Calculated properties

| Crystal | Space group | Case | Functional | Remark | Result |
|---|---|---|---|---|---|
| bixbyite In$_2$O$_3$ | Ia$\bar{3}$ | N$_\text{i}$ center, charge +1, spin 1, about C1 symmetry, nucleus: In with 6 O at 2.09 to 2.36 Å and 1 N at 2.33 Å, 2.33 Å from the atom with the most spin | HSE | - | quadrupole coupling eQVzz/h of ¹¹⁵In 137 MHz; field-gradient asymmetry η 0.61; net spin on the atom (in its Voronoi cell) 0.010 electrons; net s spin on the atom (in its PAW sphere) -0.003 electrons; net p spin on the atom (in its PAW sphere) -0.002 electrons; net d spin on the atom (in its PAW sphere) 0.009 electrons |
| InGaZnO4 | P2/m | Sn on Ga's site next to interstitial O, Ga and Zn ordered in rows, charge 0, spin 1/2, about C1 symmetry, nucleus: In with 6 O at 2.14 to 2.22 Å, 4.04 Å from the atom with the most spin | r2SCAN on HSE06 geometries | this charge is never the stable one | quadrupole coupling eQVzz/h of ¹¹⁵In 153 MHz; net spin on the atom (in its Voronoi cell) 0.001 electrons |